| Formula | Space group | Functional | Result |
|---|---|---|---|
| BaC₈ | Fddd | DFT (r2SCAN) | field gradient Vzz (Ba) -22.6 ×10²¹ V/m²; field gradient's asymmetry (Ba) 0.05; quadrupole coupling size (Ba) 129 MHz; highest NQR line (Ba) 64.6 MHz |
| PbMgMn₂F₈ | Cmmm | r2SCAN+U | field gradient Vzz (Pb) 18.7 ×10²¹ V/m²; field gradient's asymmetry (Pb) 0.09; field gradient Vzz (Mg) 0.89 ×10²¹ V/m²; field gradient's asymmetry (Mg) 0.09; quadrupole coupling size (Mg) 4.26 MHz; highest NQR line (Mg) 1.28 MHz |
| Zr₃Zn₄Ga₂ | C2/m | DFT (r2SCAN) | field gradient Vzz (Ga) 4.94 ×10²¹ V/m²; field gradient's asymmetry (Ga) 0.02; quadrupole coupling size (Ga) 20.4 MHz; highest NQR line (Ga) 10.2 MHz |
| Ti₂V₅Mo₄ | C2/m | DFT (r2SCAN) | field gradient Vzz (Ti) -1.03 ×10²¹ V/m²; field gradient's asymmetry (Ti) 0.44; quadrupole coupling size (Ti) 6.17 MHz; highest NQR line (Ti) 1.29 MHz |
| Ba₈AsN₄ | C2/m | r2SCAN+rVV10 | field gradient Vzz (As) -11.3 ×10²¹ V/m²; field gradient's asymmetry (As) 0.39; quadrupole coupling size (As) 85.2 MHz; highest NQR line (As) 43.6 MHz |
| CsAgBiBr₅ | C2/c | r2SCAN+rVV10 | field gradient Vzz (Cs) 5.74 ×10²¹ V/m²; field gradient's asymmetry (Cs) 0.90; quadrupole coupling size (Cs) 0.476 MHz; highest NQR line (Cs) 0.093 MHz; field gradient Vzz (Ag) -3.80 ×10²¹ V/m²; field gradient's asymmetry (Ag) 0.59 |
| BaNd₂Mo₄O₁₆ | C2/c | DFT (r2SCAN) | field gradient Vzz (Ba) -14.6 ×10²¹ V/m²; field gradient's asymmetry (Ba) 0.45; quadrupole coupling size (Ba) 83.3 MHz; highest NQR line (Ba) 43.0 MHz |
| FePd₄Cu₅ | P4/mmm | DFT (r2SCAN) | field gradient Vzz (Fe) 3.51 ×10²¹ V/m²; field gradient's asymmetry (Fe) 0.00 |